Simulation summary

We ran PBEsol on tetragonal MoO4Zr (I41/amd) and found that its bulk modulus is 272 GPa. We ran HISS+SOC on a sheet of Ag2TeI6 (P-31m) (4 layers) and found that its E_vac − E_CBM is 4.6 eV. When FeNb2O6 (C2/m) is calculated with SevenNet-0 (machine-learned potential), the lowest ω_opt(Γ) (< 0 if imaginary) is 81.68 1/cm. We ran r2SCAN on monoclinic Co3Mg2O8 (C2/m) and found that its ΔE_f is -1.7 eV/atom. When trigonal Mn3Se4Te2 (P3m1) is calculated with r²SCAN+rVV10, the average DOS within approximately ±0.4 eV of the Fermi level is 0.343 states/eV per atom, the spin polarisation in the vicinity of the Fermi level is 70.17 % and the largest atomic spin magnetic moment is 3.570 μB. We ran r2SCAN on Hg_Zn (4-fold site) in triclinic CrF5SZn (P1) (sublattice concentration 1/4) and found that its substitutional energy is 2.4 eV. We ran PBEsol+D3(BJ) on monoclinic CdCs2GeO2S2 (C2) (remark: doubtful: it includes the strain energy of another functional's geometry) and found that its ΔE_f is -1.3 eV/atom. We ran LDA on S_Se in tetragonal Se4Ti5 (I4/m) (sublattice concentration 1/12) and found that its average DOS within approximately ±0.4 eV of the Fermi level is 0.787 states/eV per atom. We ran r2SCAN on Bi_Te in hexagonal N2TeZr2 (P63/mmc) (sublattice concentration 1/6) and found that its substitutional energy is 1.7 eV. When a (11-20)-oriented hexagonal PtRu surface (P-6m2) (d_slab = 8.2 Å) is calculated with WC, the WF is 5.1 eV. We ran PET-MAD-S 1.6 (machine-learned potential) on cubic BPd6Zn2 (Fm-3m) and found that its bulk modulus is 149 GPa. When tetragonal Ge2La2NSc2 (I4/mmm) is calculated with PBEsol, the lowest ω_opt(Γ) (< 0 if imaginary) is 86.29 1/cm. We ran r2SCAN on tetragonal Ga2InTe4 (I-42m) and found that its cell parameter a is 6.377 Å, its length of lattice vector c is 11.73 Å, its density ρ is 5.324 g/cm³, its mean nearest-neighbour (NN) spacing is 2.731 Å and its minimum distance between any two atoms is 2.715 Å. When a (001)-oriented monoclinic Ge2InKO6 surface (C2/c) (d_slab = 10.9 Å) is calculated with r²SCAN+D3(BJ)-ATM, the E_vac − E_VBM is 6.2 eV. When cubic CoIrScSn (F-43m) is calculated with mTASK, the average DOS within approximately ±0.2 eV of the Fermi level is 0.319 states/eV per atom, the average v_F is 5.749 10⁵ m/s, the spin polarisation in the vicinity of the Fermi level is 41.98 % and the largest atomic spin magnetic moment is 1.639 μB. We ran HSE06 on Sc_Mg in cubic GaMgNbOs (F-43m) (sublattice concentration 1/8) and found that its calculated max. energy gap near E_F is 0.699 eV and its calculated energy gap between occupied and unoccupied states is 0.000 eV. We ran PBEsol on P_S (next to 1 Cd and 3 Mg) in triclinic Cd4Mg3S4Se3 (P1) (sublattice concentration 1/8) and found that its calculated max. energy gap near E_F is 1.168 eV and its calculated energy gap between occupied and unoccupied states is 0.000 eV. When a (001)-oriented orthorhombic GeNiTa surface (Pnma) (d_slab = 14.2 Å) is calculated with r2SCAN, the γ_surf is 2.6 J/m^2. We ran PBEsol on orthorhombic MgP2Sr2 (Cmc21) and found that its bulk modulus is 47 GPa. We ran HISS+SOC on a (010)-oriented monoclinic BiGaIn2S6 surface (P21/m) (d_slab = 5.7 Å) and found that its E_vac − E_CBM is 4.7 eV. When As_Se (site 2 of 2) in orthorhombic ordered ZnS0.625Se0.375 (Pmm2) (sublattice concentration 1/6) is calculated with vdW-DF-cx (remark: doubtful: it includes the strain energy of another functional's geometry), the substitutional energy is 2.0 eV. We ran PBEsol on Mg3PdAl3Ge2 (P-62m) and found that its ΔE_f is -0.4 eV/atom. When Bi substituting for Cu in CuBS2 (I-42d) (1 in 8) is calculated with PBEsol, the substitutional energy is 5.5 eV. We ran HSE06 on neutral V_P (site 2 of 5) in triclinic Al3AsIn3P5 (P1) (24-site supercell) and found that its calculated max. energy gap near E_F is 0.629 eV and its calculated energy gap between occupied and unoccupied states is 0.000 eV. We ran PET-OMat-S (machine-learned potential) on monoclinic Ag12CdMg10Pb (C2/m) and found that its volume is 19 Å³/atom. We ran mBEEF on Hf substituting for Zr in Zr2WGe2 (P4/mbm) (1 in 12) (remark: doubtful: it includes the strain energy of another functional's geometry) and found that its substitutional energy is 0.2 eV. When monoclinic BiIn3S6Sb2 (Cm) is calculated with r²SCAN+rVV10, the density ρ is 5.246 g/cm³, the mean nearest-neighbour (NN) spacing is 2.742 Å, the cell parameter a is 6.837 Å, the lattice parameter b is 11.83 Å, the length of lattice vector c is 8.069 Å and the angle between the a and c axes of the conventional cell is 106.4 deg. When neutral V_Cr (site 2 of 4) in trigonal AlCr8Zr3 (P3m1) (36-site supercell) is calculated with r²SCAN+rVV10, the average DOS within approximately ±0.4 eV of the Fermi level is 0.938 states/eV per atom. When trigonal S3SeSn4Te4 (P3m1) is calculated with r²SCAN+D3(BJ), the cell parameter a is 3.907 Å and the length of lattice vector c is 25.26 Å. When a (10-10)-oriented hexagonal AuInY surface (P-62m) (d_slab = 6.6 Å) is calculated with r²SCAN+SOC (remark: doubtful: it includes the strain energy of another functional's geometry), the γ_surf is 1.4 J/m^2. We ran PET-OMat-S (machine-learned potential) on SrRh2Al2 (P4/nmm) and found that its bulk modulus is 88 GPa. When S substituting for O (site 2 of 2) in LiLa2AuO2Te2 (P-4m2) (1 in 8) is calculated with N12, the substitutional energy is 3.8 eV.